Simulation summary

| Compound | Space group | System | Method | Remark | Result |
|---|---|---|---|---|---|
| Bi₃NbO₇ | C222₁ | Ni(Bi) center | r²SCAN, against HSE06's band edges | - | donor level below the CBM 2.08 eV; acceptor ionisation energy (EA − EV) 1.26 eV; depth of the defect's deepest level from the nearer band edge 1.26 eV |
| In2AlSb3 | I-4m2 | interstitial Ag | a hydrogen-like model (on r²SCAN+rVV10's band mass) | a hydrogen-like estimate | donor level below the CBM 0.00 eV; depth of the defect's deepest level from the nearer band edge 0.00 eV |
| V₂O₅ | C2/m | Mo(V) center | r²SCAN+rVV10, against HSE06's band edges | - | donor level below the CBM 0.57 eV; depth of the defect's deepest level from the nearer band edge 0.57 eV |
| wolframite-type MgMoO₄ | - | Agᵢ center | r²SCAN, against HSE06's band edges | - | donor level below the CBM 1.27 eV; depth of the defect's deepest level from the nearer band edge 1.89 eV |
| CuHg₂AlS₄ | I4̄ | Beᵢ center | a hydrogen-like model (on r²SCAN's band mass) | a hydrogen-like estimate | donor level below the CBM 0.01 eV; depth of the defect's deepest level from the nearer band edge 0.03 eV |
| Zr₂ON₂ | C2/m | substitutional vanadium impurity at the Zr site | r²SCAN, against HSE06's band edges | - | donor level below the CBM 0.93 eV; acceptor ionisation energy (EA − EV) 2.38 eV; depth of the defect's deepest level from the nearer band edge 0.93 eV |
| LiSrN | P4₂/mmc | O(N) center | a hydrogen-like model (on r²SCAN's band mass) | a hydrogen-like estimate | donor level below the CBM 0.03 eV; depth of the defect's deepest level from the nearer band edge 0.03 eV |
| MgBeSe2 | I-42d | Sb on Se's site | r²SCAN, against HSE06's band edges | - | donor level below the CBM 2.86 eV; acceptor ionisation energy (EA − EV) 1.80 eV; depth of the defect's deepest level from the nearer band edge 1.80 eV |